First-principles data

Within DFT-HSE06, ordered Cd0.15Zn0.85O in P-4 is found to have a ρ of 5.88 g/cm3 and a signed distance to the hull of all other phases (positive above) of 24 meV atom⁻¹.
Within DFT-r2SCAN, Ta5GaSn2 in I4/mcm is found to have a width of the hyperbolic energy window of 0.00 eV, a C* of 3, a color coordinate L* of 76, an a* of 2, a CIELAB yellow-blue coordinate b* of 2 and a lowest plasma energy E_p over electric-field directions of 2.59 eV.